Relaxed structures from a DFT study of these cases:
- a 2-atom Pd cluster on Si(111), with one CH3 on each top Si atom
- a single Pd adatom on Si(111), with one CH3 on each top Si atom
- a 3-atom Pd cluster on Si(111), with one CH3 on each top Si atom
- a 4-atom Pd cluster on Si(111), with one CH3 on each top Si atom
- a 5-atom Pd cluster on Si(111), with one CH3 on each top Si atom
- a 6-atom Pd cluster on Si(111), with one CH3 on each top Si atom

They can include metastable forms and reference structures, such as a clean host or a free molecule. Learned potentials proposed many of the starting structures, and made any amorphous part.

A slab (C9H36Pd2Si54), relaxed in r2SCAN+rVV10 with the first 27 atoms held:
101
Lattice="11.531 0 0 -5.7655 9.9861 0 0 0 29.4" pbc="T T F"
H 1.919 1.111 2
H 5.762 1.111 2
H 9.606 1.111 2
H -0.003 4.44 2
H 3.841 4.44 2
H 7.684 4.44 2
H -1.925 7.769 2
H 1.919 7.769 2
H 5.762 7.769 2
Si 1.919 1.111 3.496
Si 5.762 1.111 3.496
Si 9.606 1.111 3.496
Si -0.003 4.44 3.496
Si 3.841 4.44 3.496
Si 7.684 4.44 3.496
Si -1.925 7.769 3.496
Si 1.919 7.769 3.496
Si 5.762 7.769 3.496
Si 3.841 0.002 4.28
Si 7.684 0.002 4.28
Si 11.528 0.002 4.28
Si 1.919 3.33 4.28
Si 5.762 3.33 4.28
Si 9.606 3.33 4.28
Si -0.003 6.659 4.28
Si 3.841 6.659 4.28
Si 7.684 6.659 4.28
Si 7.697 0.01 6.629
Si -1.875 3.321 6.637
Si 5.796 3.325 6.637
Si 1.941 3.36 6.626
Si 7.711 6.566 6.595
Si 0.011 6.676 6.63
Si 3.848 6.666 6.63
Si -1.894 9.969 6.614
Si 5.771 9.974 6.649
Si -3.865 8.745 7.337
Si 7.725 2.227 7.415
Si 3.863 2.261 7.404
Si -1.884 5.54 7.429
Si 5.761 5.544 7.417
Si 1.924 5.574 7.419
Si 0.02 8.891 7.421
Si 3.835 8.882 7.425
Si 0.054 2.233 7.459
Pd 2.754 0.519 8.815
Si -3.856 8.441 9.708
Si 7.724 2.275 9.761
Si 3.943 2.366 9.838
Si -0.01 2.451 9.836
Si -1.928 5.617 9.783
Si 1.907 5.625 9.772
Si 5.745 5.559 9.767
Si 3.778 8.906 9.784
Si -0.006 8.956 9.78
Pd 0.209 0.068 10.002
Si 5.824 1.186 10.593
Si 9.595 1.189 10.629
Si 3.828 4.538 10.576
Si 7.688 4.49 10.56
Si -0.027 4.6 10.624
Si -1.863 7.79 10.623
Si 1.886 7.829 10.592
Si 5.669 7.686 10.666
Si 1.952 1.553 10.833
C 5.819 1.143 12.497
C 9.557 1.184 12.534
C 0 4.544 12.525
C 3.825 4.501 12.48
C 7.69 4.472 12.465
C -1.901 7.785 12.525
C 1.898 7.814 12.495
C 5.696 7.677 12.568
C 2.022 1.204 12.699
H 4.451 3.685 12.847
H 8.317 3.665 12.848
H 2.507 0.246 12.894
H 6.43 0.324 12.879
H 10.103 0.32 12.919
H 4.802 1.005 12.866
H 8.539 1.149 12.923
H 6.204 2.076 12.914
H 10.039 2.081 12.928
H 0.602 3.699 12.866
H 2.814 4.346 12.86
H 6.681 4.329 12.855
H -1.008 4.427 12.925
H 4.207 5.433 12.898
H 8.073 5.413 12.862
H 0.431 5.453 12.946
H -1.308 6.965 12.933
H 2.481 6.975 12.877
H -2.925 7.674 12.884
H 0.884 7.73 12.891
H 6.2 8.575 12.931
H -1.502 8.72 12.921
H 2.335 8.735 12.884
H 6.222 6.804 12.96
H 4.684 7.674 12.977
H 1.008 1.148 13.102
H 2.566 1.984 13.235

A slab (C9H36Pd2Si54), relaxed in r2SCAN+rVV10 with the first 27 atoms held:
101
Lattice="11.531 0 0 -5.7655 9.9861 0 0 0 29.4" pbc="T T F"
H 1.919 1.111 2
H 5.762 1.111 2
H 9.606 1.111 2
H -0.003 4.44 2
H 3.841 4.44 2
H 7.684 4.44 2
H -1.925 7.769 2
H 1.919 7.769 2
H 5.762 7.769 2
Si 1.919 1.111 3.496
Si 5.762 1.111 3.496
Si 9.606 1.111 3.496
Si -0.003 4.44 3.496
Si 3.841 4.44 3.496
Si 7.684 4.44 3.496
Si -1.925 7.769 3.496
Si 1.919 7.769 3.496
Si 5.762 7.769 3.496
Si 3.841 0.002 4.28
Si 7.684 0.002 4.28
Si 11.528 0.002 4.28
Si 1.919 3.33 4.28
Si 5.762 3.33 4.28
Si 9.606 3.33 4.28
Si -0.003 6.659 4.28
Si 3.841 6.659 4.28
Si 7.684 6.659 4.28
Si -1.923 3.378 6.622
Si 1.981 3.371 6.611
Si 5.717 3.356 6.616
Si 3.837 6.587 6.612
Si -3.836 6.653 6.63
Si -0.01 6.663 6.638
Si -5.719 9.961 6.637
Si -1.915 9.981 6.631
Si 1.878 9.963 6.622
Si 3.842 2.208 7.427
Si 0.108 2.342 7.433
Si 7.586 2.276 7.423
Si -1.922 5.561 7.448
Si 1.904 5.559 7.443
Si 5.774 5.554 7.426
Si 3.791 8.725 7.436
Si -3.808 8.854 7.433
Si -0.012 8.87 7.448
Pd 9.64 1.094 7.74
Pd 11.482 0.026 9.579
Si 3.834 2.23 9.774
Si 7.631 2.248 9.791
Si 0.027 2.389 9.818
Si 5.752 5.547 9.774
Si -1.942 5.557 9.804
Si 1.908 5.552 9.803
Si -3.755 8.822 9.797
Si 3.704 8.767 9.821
Si -0.019 8.887 9.804
Si 1.951 1.145 10.614
Si 5.737 1.121 10.59
Si 9.529 1.147 10.608
Si 3.837 4.441 10.568
Si 7.663 4.453 10.589
Si -1.894 7.749 10.634
Si 5.752 7.721 10.614
Si -0.017 4.525 10.658
Si 1.835 7.732 10.659
C 1.941 1.117 12.519
C 5.728 1.115 12.496
C 9.566 1.128 12.515
C 3.841 4.446 12.473
C 7.676 4.453 12.495
C 5.775 7.74 12.519
C -1.92 7.758 12.535
C -0.011 4.502 12.559
C 1.853 7.755 12.56
H 2.491 0.262 12.915
H 6.343 0.301 12.884
H 10.119 0.259 12.875
H 4.716 0.988 12.884
H 0.915 1.057 12.888
H 8.554 1.082 12.922
H 2.392 2.026 12.923
H 10.051 2.024 12.91
H 6.126 2.052 12.889
H 4.463 3.64 12.867
H 8.29 3.634 12.873
H 0.599 3.672 12.923
H 2.831 4.314 12.864
H 6.668 4.33 12.894
H -1.022 4.374 12.949
H 4.23 5.391 12.857
H 8.082 5.386 12.887
H -1.332 6.933 12.94
H 6.344 6.899 12.918
H -2.942 7.655 12.904
H 4.762 7.684 12.924
H -1.512 8.691 12.927
H 2.277 8.695 12.918
H 6.23 8.662 12.887
H 0.398 5.426 12.971
H 2.461 6.939 12.953
H 0.847 7.66 12.973

A slab (C9H36Pd2Si54), relaxed in r2SCAN+rVV10 with the first 27 atoms held:
101
Lattice="11.531 0 0 -5.7655 9.9861 0 0 0 29.4" pbc="T T F"
H 1.919 1.111 2
H 5.762 1.111 2
H 9.606 1.111 2
H -0.003 4.44 2
H 3.841 4.44 2
H 7.684 4.44 2
H -1.925 7.769 2
H 1.919 7.769 2
H 5.762 7.769 2
Si 1.919 1.111 3.496
Si 5.762 1.111 3.496
Si 9.606 1.111 3.496
Si -0.003 4.44 3.496
Si 3.841 4.44 3.496
Si 7.684 4.44 3.496
Si -1.925 7.769 3.496
Si 1.919 7.769 3.496
Si 5.762 7.769 3.496
Si 3.841 0.002 4.28
Si 7.684 0.002 4.28
Si 11.528 0.002 4.28
Si 1.919 3.33 4.28
Si 5.762 3.33 4.28
Si 9.606 3.33 4.28
Si -0.003 6.659 4.28
Si 3.841 6.659 4.28
Si 7.684 6.659 4.28
Si 1.916 3.378 6.623
Si 5.807 3.356 6.616
Si 9.544 3.371 6.611
Si 7.688 6.585 6.612
Si 0.004 6.664 6.638
Si 3.829 6.653 6.631
Si -1.886 9.963 6.623
Si 1.909 9.982 6.632
Si 5.714 9.96 6.638
Si 7.683 2.209 7.427
Si -0.114 2.341 7.436
Si 3.937 2.277 7.424
Si -1.91 5.559 7.444
Si 1.915 5.561 7.448
Si 5.75 5.554 7.427
Si -3.798 8.723 7.436
Si 0.005 8.871 7.448
Si 3.801 8.855 7.434
Pd 1.885 1.092 7.744
Pd 0.042 0.031 9.581
Si 7.69 2.232 9.775
Si 3.893 2.251 9.793
Si -0.034 2.393 9.821
Si 5.772 5.549 9.775
Si -1.915 5.554 9.804
Si 1.936 5.56 9.805
Si -3.712 8.768 9.82
Si 3.75 8.824 9.797
Si 0.012 8.889 9.805
Si 1.995 1.149 10.61
Si 5.787 1.123 10.59
Si 9.574 1.148 10.617
Si 7.688 4.443 10.569
Si 3.861 4.456 10.59
Si 5.774 7.723 10.616
Si 1.888 7.752 10.635
Si 0.01 4.529 10.661
Si -1.842 7.734 10.66
C 1.957 1.128 12.518
C 5.794 1.116 12.496
C 9.581 1.116 12.521
C 7.681 4.448 12.474
C 3.844 4.455 12.496
C 5.749 7.742 12.52
C 1.913 7.759 12.537
C 0 4.505 12.562
C -1.859 7.757 12.561
H 1.411 0.254 12.877
H 5.173 0.306 12.883
H 9.029 0.26 12.914
H 6.804 0.982 12.886
H 2.969 1.089 12.926
H 10.606 1.054 12.893
H 1.466 2.019 12.913
H 9.129 2.023 12.927
H 5.402 2.055 12.89
H 3.223 3.641 12.873
H 7.058 3.644 12.868
H -0.608 3.673 12.923
H 4.851 4.325 12.898
H 8.691 4.313 12.866
H 3.444 5.392 12.888
H 7.295 5.394 12.858
H 1.325 6.933 12.94
H 5.18 6.9 12.918
H 2.934 7.657 12.906
H 6.761 7.686 12.926
H -2.284 8.697 12.919
H 1.502 8.69 12.929
H 5.292 8.663 12.888
H 1.011 4.379 12.954
H -0.412 5.427 12.974
H -2.468 6.941 12.954
H -0.854 7.663 12.974

A slab (C9H36Pd2Si54), relaxed in PBEsol with the first 27 atoms held:
101
Lattice="11.531 0 0 -5.7655 9.9861 0 0 0 29.4" pbc="T T F"
H 1.919 1.111 2
H 5.762 1.111 2
H 9.606 1.111 2
H -0.003 4.44 2
H 3.841 4.44 2
H 7.684 4.44 2
H -1.925 7.769 2
H 1.919 7.769 2
H 5.762 7.769 2
Si 1.919 1.111 3.496
Si 5.762 1.111 3.496
Si 9.606 1.111 3.496
Si -0.003 4.44 3.496
Si 3.841 4.44 3.496
Si 7.684 4.44 3.496
Si -1.925 7.769 3.496
Si 1.919 7.769 3.496
Si 5.762 7.769 3.496
Si 3.841 0.002 4.28
Si 7.684 0.002 4.28
Si 11.528 0.002 4.28
Si 1.919 3.33 4.28
Si 5.762 3.33 4.28
Si 9.606 3.33 4.28
Si -0.003 6.659 4.28
Si 3.841 6.659 4.28
Si 7.684 6.659 4.28
Si -1.923 3.374 6.62
Si 1.986 3.373 6.607
Si 5.707 3.362 6.609
Si 3.838 6.583 6.608
Si -3.834 6.654 6.628
Si -0.009 6.662 6.634
Si -5.729 9.966 6.642
Si -1.915 9.979 6.629
Si 1.882 9.964 6.62
Si 3.842 2.205 7.423
Si 0.109 2.337 7.423
Si 7.578 2.281 7.402
Si -1.92 5.56 7.442
Si 1.905 5.559 7.439
Si 5.777 5.556 7.423
Si 3.796 8.726 7.426
Si -3.811 8.856 7.435
Si -0.01 8.868 7.442
Pd 9.623 1.105 7.777
Pd 11.513 0.008 9.488
Si 3.846 2.224 9.767
Si 7.649 2.238 9.77
Si 0.036 2.38 9.807
Si -1.932 5.549 9.795
Si 1.919 5.545 9.795
Si 5.762 5.541 9.767
Si -3.734 8.809 9.798
Si 3.716 8.765 9.81
Si -0.007 8.882 9.796
Si 1.957 1.133 10.596
Si 5.752 1.116 10.576
Si 9.556 1.131 10.577
Si 3.848 4.435 10.56
Si 7.675 4.443 10.576
Si -1.872 7.737 10.634
Si 5.763 7.722 10.597
Si -0.006 4.519 10.65
Si 1.844 7.724 10.651
C 1.943 1.107 12.501
C 5.744 1.111 12.482
C 9.595 1.113 12.486
C 3.853 4.441 12.465
C 7.688 4.439 12.481
C -1.904 7.748 12.535
C 5.788 7.744 12.502
C 0.001 4.497 12.551
C 1.863 7.749 12.552
H 10.185 0.257 12.849
H 2.534 0.268 12.9
H 6.396 0.314 12.872
H 4.727 0.944 12.871
H 0.912 1.006 12.873
H 8.574 1.026 12.892
H 2.362 2.042 12.904
H 10.046 2.036 12.884
H 6.109 2.072 12.877
H 8.338 3.635 12.86
H 0.647 3.683 12.916
H 4.511 3.651 12.86
H -1.014 4.33 12.943
H 2.84 4.268 12.86
H 6.675 4.277 12.882
H 4.21 5.409 12.851
H 8.062 5.396 12.877
H -1.28 6.938 12.943
H 2.508 6.948 12.945
H 6.397 6.916 12.898
H -2.932 7.606 12.903
H 4.771 7.647 12.913
H -1.526 8.705 12.927
H 2.256 8.714 12.911
H 6.215 8.69 12.87
H 0.38 5.445 12.963
H 0.853 7.617 12.968

A slab (C9H36Pd2Si54), relaxed in rev-vdW-DF2 with the first 27 atoms held:
101
Lattice="11.531 0 0 -5.7655 9.9861 0 0 0 29.4" pbc="T T F"
H 1.919 1.111 2
H 5.762 1.111 2
H 9.606 1.111 2
H -0.003 4.44 2
H 3.841 4.44 2
H 7.684 4.44 2
H -1.925 7.769 2
H 1.919 7.769 2
H 5.762 7.769 2
Si 1.919 1.111 3.496
Si 5.762 1.111 3.496
Si 9.606 1.111 3.496
Si -0.003 4.44 3.496
Si 3.841 4.44 3.496
Si 7.684 4.44 3.496
Si -1.925 7.769 3.496
Si 1.919 7.769 3.496
Si 5.762 7.769 3.496
Si 3.841 0.002 4.28
Si 7.684 0.002 4.28
Si 11.528 0.002 4.28
Si 1.919 3.33 4.28
Si 5.762 3.33 4.28
Si 9.606 3.33 4.28
Si -0.003 6.659 4.28
Si 3.841 6.659 4.28
Si 7.684 6.659 4.28
Si -1.924 3.386 6.628
Si 1.986 3.372 6.619
Si 5.708 3.361 6.621
Si 3.839 6.583 6.62
Si -3.835 6.654 6.641
Si -0.009 6.662 6.647
Si -5.718 9.96 6.646
Si -1.915 9.98 6.642
Si 1.871 9.959 6.629
Si 3.842 2.206 7.448
Si 7.573 2.284 7.437
Si 5.777 5.555 7.448
Si 0.113 2.348 7.461
Si -1.92 5.564 7.469
Si 1.905 5.558 7.463
Si 3.788 8.717 7.463
Si -3.807 8.854 7.461
Si -0.014 8.867 7.47
Pd 9.627 1.102 7.733
Pd 11.506 0.013 9.488
Si 3.846 2.225 9.803
Si 7.642 2.242 9.812
Si -1.934 5.549 9.834
Si 1.917 5.546 9.831
Si 5.761 5.54 9.803
Si -3.738 8.81 9.837
Si -0.008 8.883 9.834
Si 0.039 2.385 9.854
Si 3.712 8.761 9.857
Si 1.957 1.135 10.641
Si 5.749 1.117 10.624
Si 9.553 1.134 10.616
Si 3.845 4.436 10.602
Si 7.673 4.445 10.623
Si 5.758 7.721 10.642
Si -0.007 4.524 10.698
Si -1.875 7.738 10.676
Si 1.84 7.723 10.699
C 5.741 1.111 12.539
C 9.6 1.111 12.534
C 3.849 4.443 12.517
C 7.686 4.444 12.539
C 1.933 1.105 12.555
C -0.001 4.497 12.61
C -1.91 7.752 12.587
C 1.862 7.75 12.61
C 5.783 7.753 12.556
H 10.175 0.247 12.896
H 6.381 0.308 12.931
H 0.901 1.018 12.923
H 4.725 0.957 12.931
H 8.582 1.039 12.943
H 10.065 2.023 12.933
H 6.117 2.065 12.935
H 4.496 3.648 12.914
H 8.325 3.633 12.919
H 2.836 4.281 12.911
H 6.674 4.295 12.94
H 4.215 5.405 12.904
H 8.072 5.393 12.934
H 6.219 8.692 12.923
H 2.51 0.26 12.958
H 2.361 2.033 12.962
H 0.631 3.674 12.974
H -1.017 4.345 13.001
H 0.39 5.435 13.027
H -1.302 6.935 13
H 2.493 6.941 13.004
H 6.379 6.921 12.958
H -2.938 7.629 12.955
H 0.853 7.635 13.03
H 4.766 7.67 12.966
H -1.518 8.701 12.979
H 2.271 8.706 12.968

A slab (C9H36Pd4Si54), relaxed in r2SCAN+rVV10 with the first 27 atoms held:
103
Lattice="11.531 0 0 -5.7655 9.9861 0 0 0 29.4" pbc="T T F"
H 1.919 1.111 2
H 5.762 1.111 2
H 9.606 1.111 2
H -0.003 4.44 2
H 3.841 4.44 2
H 7.684 4.44 2
H -1.925 7.769 2
H 1.919 7.769 2
H 5.762 7.769 2
Si 1.919 1.111 3.496
Si 5.762 1.111 3.496
Si 9.606 1.111 3.496
Si -0.003 4.44 3.496
Si 3.841 4.44 3.496
Si 7.684 4.44 3.496
Si -1.925 7.769 3.496
Si 1.919 7.769 3.496
Si 5.762 7.769 3.496
Si 3.841 0.002 4.28
Si 7.684 0.002 4.28
Si 11.528 0.002 4.28
Si 1.919 3.33 4.28
Si 5.762 3.33 4.28
Si 9.606 3.33 4.28
Si -0.003 6.659 4.28
Si 3.841 6.659 4.28
Si 7.684 6.659 4.28
Si 5.816 3.362 6.603
Si 9.553 3.36 6.603
Si 7.684 6.597 6.603
Si 0.003 6.665 6.625
Si 3.833 6.664 6.625
Si 1.916 9.979 6.626
Si 1.92 3.359 6.653
Si -1.903 9.975 6.652
Si 5.738 9.972 6.653
Si 7.684 2.204 7.413
Si -0.107 2.281 7.404
Si 3.947 2.282 7.407
Si -1.91 5.557 7.413
Si 1.918 5.583 7.444
Si 5.747 5.558 7.414
Si -3.847 8.755 7.407
Si 0.022 8.863 7.446
Si 3.81 8.863 7.444
Pd 1.922 1.109 8.109
Si 7.686 2.226 9.756
Si -0.303 2.392 9.789
Si 4.145 2.398 9.792
Si -1.93 5.547 9.756
Si 5.765 5.546 9.757
Si 1.914 5.669 9.812
Si -3.844 8.525 9.792
Si 0.101 8.822 9.814
Si 3.738 8.815 9.812
Pd 0.067 0.037 9.987
Pd 3.768 0.044 10.002
Pd 1.921 3.252 9.991
Si 7.683 4.44 10.544
Si 5.895 1.1 10.688
Si 9.471 1.086 10.683
Si -0.059 4.558 10.686
Si 3.887 4.57 10.687
Si -1.834 7.661 10.685
Si 5.688 7.66 10.688
Si 1.919 7.768 10.734
Si 1.912 1.114 10.989
C 7.684 4.439 12.448
C 5.891 1.128 12.588
C 9.495 1.129 12.583
C -0.08 4.539 12.586
C 3.914 4.528 12.587
C -1.885 7.657 12.585
C 5.713 7.651 12.588
C 1.918 7.767 12.624
H 8.324 3.646 12.836
H 6.676 4.281 12.836
H 8.05 5.39 12.837
C 1.908 1.115 12.89
H 4.858 1.091 12.94
H 9.982 2.043 12.929
H 4.456 3.645 12.931
H 0.475 3.667 12.938
H -2.922 7.628 12.928
H 6.195 8.564 12.941
H 6.411 0.26 12.997
H 10.075 0.284 12.957
H 8.497 1.09 13.019
H 6.362 2.028 12.984
H -1.094 4.49 12.983
H 2.891 4.454 12.962
H 0.404 5.427 12.996
H 4.384 5.408 13.024
H -1.358 6.811 13.022
H 6.259 6.794 12.985
H 2.504 6.93 13.007
H 4.702 7.631 12.997
H 0.901 7.678 13.007
H -1.44 8.581 12.961
H 2.35 8.693 13.007
H 2.221 0.142 13.276
H 0.908 1.329 13.273
H 2.593 1.873 13.275

A slab (C9H36Pd4Si54), relaxed in PBEsol with the first 27 atoms held:
103
Lattice="11.531 0 0 -5.7655 9.9861 0 0 0 29.4" pbc="T T F"
H 1.919 1.111 2
H 5.762 1.111 2
H 9.606 1.111 2
H -0.003 4.44 2
H 3.841 4.44 2
H 7.684 4.44 2
H -1.925 7.769 2
H 1.919 7.769 2
H 5.762 7.769 2
Si 1.919 1.111 3.496
Si 5.762 1.111 3.496
Si 9.606 1.111 3.496
Si -0.003 4.44 3.496
Si 3.841 4.44 3.496
Si 7.684 4.44 3.496
Si -1.925 7.769 3.496
Si 1.919 7.769 3.496
Si 5.762 7.769 3.496
Si 3.841 0.002 4.28
Si 7.684 0.002 4.28
Si 11.528 0.002 4.28
Si 1.919 3.33 4.28
Si 5.762 3.33 4.28
Si 9.606 3.33 4.28
Si -0.003 6.659 4.28
Si 3.841 6.659 4.28
Si 7.684 6.659 4.28
Si 5.821 3.365 6.599
Si 9.547 3.363 6.6
Si 7.685 6.59 6.599
Si 0.005 6.664 6.622
Si 3.832 6.664 6.622
Si 1.917 9.979 6.622
Si 1.919 3.354 6.653
Si -1.905 9.977 6.653
Si 5.742 9.975 6.653
Si 7.684 2.201 7.408
Si -0.11 2.283 7.396
Si 3.95 2.285 7.397
Si -1.907 5.559 7.408
Si 1.919 5.581 7.439
Si 5.745 5.56 7.409
Si -3.847 8.752 7.396
Si 0.022 8.863 7.44
Si 3.813 8.864 7.44
Pd 1.922 1.11 8.101
Si 7.686 2.227 9.748
Si -1.931 5.548 9.747
Si 5.766 5.546 9.748
Si -0.316 2.399 9.777
Si 4.155 2.405 9.778
Si 1.913 5.681 9.803
Si -3.843 8.514 9.777
Si 0.112 8.818 9.803
Si 3.729 8.81 9.803
Pd 0.059 0.034 9.928
Pd 3.778 0.039 9.94
Pd 1.921 3.261 9.93
Si 7.683 4.441 10.536
Si 5.896 1.09 10.678
Si 9.469 1.075 10.673
Si -0.051 4.565 10.676
Si 3.878 4.579 10.675
Si -1.823 7.667 10.675
Si 5.678 7.665 10.678
Si 1.918 7.769 10.747
Si 1.915 1.113 10.921
C 7.684 4.44 12.441
C 5.888 1.122 12.578
C 9.488 1.126 12.572
C -0.073 4.541 12.575
C 3.913 4.537 12.573
C -1.878 7.656 12.574
C 5.709 7.657 12.577
C 1.918 7.768 12.637
C 1.911 1.114 12.822
H 8.356 3.661 12.83
H 6.672 4.247 12.83
H 8.022 5.412 12.831
H 4.847 1.055 12.933
H 9.945 2.068 12.916
H 0.511 3.677 12.93
H 4.495 3.666 12.917
H -2.923 7.587 12.916
H 6.17 8.593 12.932
H 6.443 0.265 12.992
H 10.1 0.295 12.955
H 8.478 1.053 13.002
H 6.337 2.049 12.968
H 2.887 4.429 12.957
H -1.099 4.459 12.966
H 4.361 5.445 13.005
H 0.385 5.453 12.99
H -1.315 6.814 13.006
H 6.29 6.807 12.968
H 2.539 6.943 13.018
H 0.894 7.643 13.019
H 4.69 7.602 12.991
H -1.46 8.599 12.959
H 2.322 8.718 13.019
H 2.249 0.138 13.209
H 0.895 1.31 13.205
H 2.587 1.896 13.208

A slab (C9H36Pd4Si54), relaxed in rev-vdW-DF2 with the first 27 atoms held:
103
Lattice="11.531 0 0 -5.7655 9.9861 0 0 0 29.4" pbc="T T F"
H 1.919 1.111 2
H 5.762 1.111 2
H 9.606 1.111 2
H -0.003 4.44 2
H 3.841 4.44 2
H 7.684 4.44 2
H -1.925 7.769 2
H 1.919 7.769 2
H 5.762 7.769 2
Si 1.919 1.111 3.496
Si 5.762 1.111 3.496
Si 9.606 1.111 3.496
Si -0.003 4.44 3.496
Si 3.841 4.44 3.496
Si 7.684 4.44 3.496
Si -1.925 7.769 3.496
Si 1.919 7.769 3.496
Si 5.762 7.769 3.496
Si 3.841 0.002 4.28
Si 7.684 0.002 4.28
Si 11.528 0.002 4.28
Si 1.919 3.33 4.28
Si 5.762 3.33 4.28
Si 9.606 3.33 4.28
Si -0.003 6.659 4.28
Si 3.841 6.659 4.28
Si 7.684 6.659 4.28
Si 5.822 3.365 6.61
Si 9.547 3.364 6.61
Si 7.685 6.59 6.61
Si 0.006 6.664 6.635
Si 3.832 6.664 6.635
Si 1.918 9.978 6.635
Si 1.919 3.358 6.662
Si -1.901 9.974 6.662
Si 5.738 9.974 6.662
Si 7.685 2.201 7.435
Si -0.114 2.285 7.418
Si 3.953 2.285 7.418
Si -1.907 5.559 7.435
Si 5.745 5.559 7.436
Si -3.847 8.749 7.418
Si 1.919 5.58 7.464
Si 0.023 8.863 7.464
Si 3.814 8.863 7.464
Pd 1.921 1.11 8.12
Si 7.687 2.223 9.788
Si -0.347 2.417 9.802
Si 4.186 2.422 9.803
Si -1.927 5.55 9.788
Si 5.763 5.546 9.788
Si 1.914 5.665 9.838
Si -3.844 8.479 9.802
Si 0.1 8.824 9.838
Si 3.742 8.816 9.838
Pd 0.102 0.06 10.034
Pd 3.737 0.062 10.036
Pd 1.921 3.209 10.035
Si 7.684 4.44 10.578
Si 5.898 1.089 10.726
Si 9.469 1.076 10.723
Si -0.052 4.566 10.725
Si 3.879 4.578 10.725
Si -1.825 7.666 10.724
Si 5.677 7.662 10.726
Si 1.919 7.768 10.761
Si 1.919 1.111 11.104
C 7.684 4.44 12.492
C 5.887 1.121 12.636
C 9.502 1.129 12.632
C -0.073 4.541 12.635
C 3.909 4.522 12.633
C -1.887 7.668 12.632
C 5.71 7.656 12.636
C 1.919 7.768 12.663
H 8.351 3.658 12.883
H 6.675 4.253 12.883
H 8.028 5.407 12.883
H 10.101 0.287 13.011
C 1.918 1.109 13.011
H 4.847 1.074 12.988
H 6.351 2.035 13.034
H 9.983 2.058 12.972
H 4.47 3.638 12.972
H 0.493 3.667 12.987
H 2.881 4.429 13.012
H -1.095 4.48 13.033
H 0.406 5.439 13.049
H 6.271 6.799 13.033
H 2.519 6.932 13.049
H -2.933 7.623 12.971
H 0.895 7.666 13.049
H -1.455 8.605 13.012
H 6.187 8.582 12.988
H 2.343 8.705 13.049
H 6.421 0.255 13.051
H 8.501 1.077 13.078
H 4.37 5.412 13.08
H -1.347 6.823 13.079
H 4.693 7.625 13.05
H 2.172 0.111 13.397
H 0.927 1.388 13.397
H 2.655 1.827 13.399

A slab (C9H36Pd5Si54), relaxed in r2SCAN+rVV10 with the first 27 atoms held:
104
Lattice="11.531 0 0 -5.7655 9.9861 0 0 0 29.4" pbc="T T F"
H 1.919 1.111 2
H 5.762 1.111 2
H 9.606 1.111 2
H -0.003 4.44 2
H 3.841 4.44 2
H 7.684 4.44 2
H -1.925 7.769 2
H 1.919 7.769 2
H 5.762 7.769 2
Si 1.919 1.111 3.496
Si 5.762 1.111 3.496
Si 9.606 1.111 3.496
Si -0.003 4.44 3.496
Si 3.841 4.44 3.496
Si 7.684 4.44 3.496
Si -1.925 7.769 3.496
Si 1.919 7.769 3.496
Si 5.762 7.769 3.496
Si 3.841 0.002 4.28
Si 7.684 0.002 4.28
Si 11.528 0.002 4.28
Si 1.919 3.33 4.28
Si 5.762 3.33 4.28
Si 9.606 3.33 4.28
Si -0.003 6.659 4.28
Si 3.841 6.659 4.28
Si 7.684 6.659 4.28
Si 0.137 0.096 6.589
Si 7.582 0.06 6.608
Si 1.977 3.363 6.647
Si 5.682 3.408 6.601
Si -3.793 6.637 6.638
Si 0.009 6.644 6.637
Si 3.893 6.592 6.597
Si -1.914 3.322 6.656
Si -1.911 9.98 6.658
Si 3.853 8.914 6.933
Si 7.544 2.314 7.356
Si 3.856 2.208 7.451
Si 0.119 2.27 7.51
Si -1.891 5.534 7.454
Si 1.927 5.563 7.458
Si 5.814 5.584 7.47
Si -3.784 8.823 7.48
Si -0.007 8.842 7.473
Pd 9.552 1.104 8.051
Pd 3.04 7.549 8.735
Pd 5.536 8.892 8.71
Si 7.363 2.353 9.709
Si 3.923 2.179 9.805
Si 5.801 5.54 9.85
Si -1.867 5.572 9.82
Si 0.257 2.157 9.923
Pd 9.586 3.103 9.943
Si 1.993 5.498 9.855
Si -3.758 8.844 9.902
Si 0.01 8.792 9.854
Pd 7.927 0.054 10.038
Si 3.906 4.377 10.618
Si 5.722 1.029 10.716
Si 2.112 1.056 10.715
Si 0.096 4.439 10.677
Si 7.689 4.479 10.693
Si -1.864 7.72 10.681
Si 4.051 8.736 10.657
Si 1.866 7.652 10.917
Si 6.011 7.592 10.961
Si 9.986 1.024 11.12
C 3.886 4.396 12.521
C 2.08 1.062 12.614
C 5.735 1.137 12.612
C 7.687 4.438 12.593
C 0.085 4.451 12.581
C -1.777 7.751 12.577
C 1.774 7.58 12.819
H 6.215 2.064 12.928
H 8.1 3.489 12.937
H 4.552 3.639 12.938
H 2.879 4.211 12.9
H 4.208 5.371 12.889
C 6.244 7.552 12.854
H -1.205 8.618 12.91
H 2.696 0.259 13.023
H 6.313 0.307 13.024
H 1.055 0.907 12.957
H 4.733 1.108 13.039
C 9.75 1.315 12.992
H 2.437 2.01 13.019
H 0.576 3.554 12.963
H -0.941 4.45 12.954
H 6.684 4.554 13.006
H 8.314 5.235 12.997
H 0.601 5.317 12.992
H -1.286 6.853 12.954
H -2.767 7.81 13.023
H 8.687 1.286 13.24
H 2.466 6.824 13.195
H 7.023 6.878 13.199
H 0.778 7.361 13.199
H 2.09 8.548 13.213
H 6.471 8.563 13.199
H 10.16 2.263 13.339
H 5.298 7.251 13.309
H 10.236 0.504 13.542
